Calculated properties

Mg2CdIr9 intermetallic (space group Imm2) | r2SCAN+rVV10 | N(E) within ~0.4 eV of EF: 0.563 states/eV per atom